Simulation summary

r²SCAN with semicore states predicts that a Zn atom (bonded to 4 O at 1.88 to 2.06 Å) in amorphous InGaZnO4 of low density (4.75 g/cm³) (defect-free, quenched sample 8) (remark: such values missed their lab check; a learned potential made the glass) has a ⁶⁷Zn quadrupole coupling constant (C_Q) of 30.1 MHz.

DFT-r2SCAN predicts that a Zn atom (bonded to 4 O at 1.87 to 2.13 Å) (the lower in coupling of 2 such) in amorphous In-Ga-Zn oxide (In:Ga:Zn = 1:1:4) (defect-free, quenched sample 2) (remark: such values missed their lab check; a learned potential made the glass) has a ⁶⁷Zn quadrupole coupling constant (C_Q) of -30.7 MHz and a η_Q of 0.49.

DFT-r2SCAN gives a Zn atom (bonded to 4 O; 2.60 Å from the defect) at interstitial H (charge -1; as a hydroxyl; nearest metals Zn at 2.4 Å, Zn at 2.5 Å, Zn at 2.6 Å, Zn at 2.6 Å and Zn at 2.7 Å) in a-InZnO (In:Zn = 1:3) (remark: such values missed their lab check; a learned potential made the glass; it may ionize in a larger cell; metals trap two of the electrons, and in HSE06 such forms are almost never as stable as charge +1) a ⁶⁷Zn quadrupole coupling constant (C_Q) of 22.6 MHz and a η_Q of 0.44.